DFT results

Li1 Nb1 O6 Sb2 [P4mm, no. 99] was studied in r2SCAN+rVV10, where its calculated band gap equals 0.74 eV.
Within DFT (LDA), Fe5 Ni1 Te6 [P$\bar{3}$m1, no. 164] (remark: doubtful: it relaxed to a cell whose proportions differ from the given one's by over 8%) is found to have a net moment of 0.02 μB/atom.
Within r2SCAN+D4, Cs2 Te1 [Fm$\bar{3}$m, no. 225] is found to have a Poisson's ratio (Hill average) of 0.355, a longitudinal speed of sound in a polycrystal of 2.185 km/s, a transverse speed of sound in a polycrystal of 1.036 km/s and an elastic Debye temperature of 88.92 K.
Cs1 Li1 N2 Sn1 [P$\bar{4}$m2, no. 115] ((001)-plane biaxial strain: +0.5%) was studied in DFT-PBEsol, where its calculated smallest direct gap equals 0.752 eV.
cubic LaCoO3 [Pm-3m] (at 2.5 GPa) was studied in DFT-r2SCAN, where its density of states within about 0.2 eV of the Fermi level equals 0.816 states/eV per atom and its spin polarisation near the Fermi level equals -80.87 %.
Al1 In1 P1 Sb1 [Pmm2, no. 25] was studied in GW (G0W0@PBE), where its calculated band gap equals 0.70 eV.
Pb2HfNbO6 [P4/mmm] was studied in DFT (LDA), where its density of states within about 0.2 eV of the Fermi level equals 0.366 states/eV per atom.
ZrTi3Si4 [Pm] (+3% biaxial strain in the (100) plane, other dimensions held) was studied in DFT-PBEsol, where its mean distance to the nearest neighbour equals 2.547 Å, its shortest distance from Si to its first shell of neighbours equals 2.439 Å and its longest distance from Si to its first shell of neighbours equals 2.917 Å.
Th2PO2I [P4mm] was studied in MACE-MPA-0 (machine-learned potential), where its lowest optical phonon at the zone centre (negative if imaginary) equals 55.21 cm⁻¹.
Within PBE+D3(BJ), Ga1 Sb1 Se2 Te1 [C2/m, no. 12] is found to have a density of states within about 0.2 eV of the Fermi level of 0.309 states/eV per atom.
Ga2 In2 S1 Se3 [P3m1, no. 156] (+2% (0001) biaxial strain, out-of-plane dimension fixed) was studied in PET-MAD-S 1.6+D3(BJ) (machine-learned potential) (remark: without LO-TO splitting), where its top optical phonon equals 288 cm-1.
Ag2 S4 Sn1 Zn1 [I$\bar{4}$2m, no. 121] ((110)-plane biaxial strain: +1.5%) was studied in optB88-vdW (remark: doubtful: the gap is so narrow that the bands may be crossed or inverted), where its calculated band gap equals 0.07 eV.
A 2D form of S1 Se1 Ti1 was studied in DFT (LDA), where its density of states within about 0.2 eV of the Fermi level equals 0.251 states/eV per atom.
Fe1 Ni1 O6 Ti2 [R3, no. 146] ((0001)-plane biaxial strain: +1%) was studied in DFT-PBE, where its lattice constant a equals 5.142 Å, its lattice constant c equals 13.77 Å, its density equals 4.838 g/cm³, its mean distance to the nearest neighbour equals 1.938 Å, its shortest distance from Ni to its first shell of neighbours equals 2.076 Å and its longest distance from Ni to its first shell of neighbours equals 2.132 Å.
As measured, unstrained O2 Ti1 (anatase, I41/amd) has a refractive index of 2.55 (powder). As measured, unstrained O2 Ti1 (rutile, P42/mnm) has an electronic permittivity of 7 (single crystal, direction not clearly stated). Within DFT-PBEsol, O2 Ti1 [P3$_{2}$21, no. 154] ((11$\bar{2}$0)-plane biaxial strain: +2.4%) is found to have a lowest optical phonon at the zone centre (negative if imaginary) of 50.47 cm⁻¹, a mean electronic relative permittivity of 3.684 and a long-wavelength refractive index (mean over directions) of 1.919.
Within DFT-PBEsol, Mg3 O4 Zn1 [R$\bar{3}$m, no. 166] is found to have a volume of 9.4 Å³/atom.